DFT results

SiGe (Iba2) by LDA => DOS within ~0.4 eV of EF 0.196 states/eV per atom
Hf3Ge2 (P4/mbm, No. 127), neutral Hf vacancy (6-fold site), 30-atom supercell by r²SCAN => DOS within ~0.4 eV of EF 0.585 states/eV per atom
NiPt15 (Im-3m, No. 229) by vdW-DF => DOS within ~0.4 eV of EF 1.629 states/eV per atom
Pd2As (P-62m, No. 189) by PBEsol => DOS within ~0.4 eV of EF 0.516 states/eV per atom
AgZn2 (P63/mmc, No. 194), Zn-site Ga (6-fold site), 12.5% Ga doping by r2SCAN+rVV10 (remark: doubtful: the k-mesh, or the interpolation on it, may be too coarse) => DOS within ~0.4 eV of EF 0.178 states/eV per atom
PdTaNbS6, neutral Pd-on-S antisite defect (site 1 of 6) in a sheet, 27-atom supercell by PBE (remark: doubtful: the average over energy may be far from the value at the Fermi level itself, and can even change the other way) => DOS within ~0.4 eV of EF 0.181 states/eV per atom
SrCuSb (P63/mmc, No. 194), Sr-site Sc, 12.5% Sc doping by r²SCAN => DOS within ~0.4 eV of EF 0.366 states/eV per atom
TiP-type ZrAs (P63/mmc), neutral Zr vacancy, 32-atom cell by r²SCAN => DOS within ~0.4 eV of EF 0.386 states/eV per atom